Calculated properties

formula	case	method	remark	smallest bonded Rh–Rh distance [Å]	length of the longest rhodium–rhodium bond [Å]	surface–adsorbate Rh–Si bond length [Å]
clean Rh(111)	surface Rh atom (bonded to 9 Rh, and to Si of the adsorbate; 0.1 Å above the adsorbate-free surface's top heavy atom; one of 3 alike) beside reacted SiI4 (split into ISi (on Rh) and 3 × I (on Rh)), θ = 1.01 nm⁻²	r2SCAN+rVV10	other products may be lower	2.62	2.78	2.27